| formula | space group | case | method | remark | density of states within about 0.2 eV of the Fermi level [states/eV per atom] |
|---|---|---|---|---|---|
| CuIr2Nb | - | (100) slab, about 8 Å thick ({110} on the underlying tetragonal axes) | WC | - | 0.876 |
| Ir5RhAl6 | Cmmm | (010) surface, 19.0 Å film | BLYP | - | 0.269 |
| tetragonal AgGeNiSr | P4/nmm | (100)-oriented surface, 5.9 Å film | DFT (PBEsol) | - | 0.371 |
| GeNbSc | - | (001) slab, about 7 Å thick (on the ordered crystal's own axes), with Sb for the outermost Sc | r2SCAN meta-GGA | doubtful | 0.413 |